Calculated properties

1. Na3As-type Na3Sb, ε_biax = -2% in the (0001) plane: PBE0@PBE computed smallest direct gap 1.676 eV; vs observed: Na3Sb (hexagonal, Na3As type, P63/mmc): band gap 1.1 eV (n-type)
2. ordered Ga0.5Al0.5N [R3m]: PBEsol+SOC computed smallest direct gap 2.745 eV
3. half-Heusler PdScSb [F-43m]: GLLB-SC computed smallest direct gap 1.197 eV
4. A-La2O3, at a pressure of 7.5 GPa: PBE0@PBE computed smallest direct gap 6.493 eV; vs observed: La2O3 (C-form, Ia-3): optical gap 5.6 eV (film, onset of strong absorption, UV absorption edge)
5. LiC [Immm], ε_biax = -0.8% in the (001) plane: WC computed smallest direct gap 3.057 eV
6. MgAgAs-type SnAuSc: WC (remark: doubtful: the gap is so narrow that the bands may be crossed or inverted) computed smallest direct gap 1.296 eV
7. YNaSe2 [R-3m]: DFT-PBEsol computed smallest direct gap 2.674 eV
8. calcite (CaCO3): rSCAN computed smallest direct gap 5.816 eV
9. BeHgS2 [R3m]: HSE06@PBE computed smallest direct gap 1.872 eV
10. zincblende ZnS, uniaxial strain ∥ [001]: +3%, transverse dimensions constant: DFT (LDA) computed smallest direct gap 1.986 eV; vs observed: unstrained ZnS (cubic, F-43m): band gap 3.8 eV (single crystal)
11. Au3CsTe2 [P-3m1]: GW (G0W0 from PBE) computed smallest direct gap 2.983 eV
12. Cd2MgTe3 [P3m1]: DFT-PBEsol computed smallest direct gap 1.043 eV